Simulation summary

| Compound | System | Theory | Remark | Lower end of the estimated range of log10 of the TiN(100) versus SiO₂ uptake-rate ratio at 150 °C | Lower end of the estimated range of log10 of the TiN(100) versus SiO₂ uptake-rate ratio at 250 °C | Lower end of the estimated range of log10 of the TiN(100) versus SiO₂ uptake-rate ratio at 350 °C | Upper limit of lg(R_TiN(100)/R_SiO₂) at T = 150 °C | Upper limit of lg(R_TiN(100)/R_SiO₂) at T = 250 °C | Upper limit of lg(R_TiN(100)/R_SiO₂) at T = 350 °C |
|---|---|---|---|---|---|---|---|---|---|
| bare TiN(100) versus amorphous SiO₂ with 4.1 OH per nm² | initial uptake of bis(cyclopentadienyl)ruthenium after the inhibitor ethanol (100 Pa; a layer with a one-molecule gap in each cell wherever it stays), under 10 Pa of precursor | transition-state theory on optB88-vdW//r2SCAN+rVV10 (no better than guessing on published processes) | r2SCAN+rVV10 missed its lab check on sticking probabilities; first steps on ideal surfaces, not a film's selectivity; one patch of a glass that a learned potential made; the limits are for a further step that takes 1 s or no time; the slab has a lower form; this approach missed its lab check on selectivity; uptake on TiN(100) may be too low | -20.3 | -19.6 | -19.1 | -8.8 | -7.9 | -7.3 |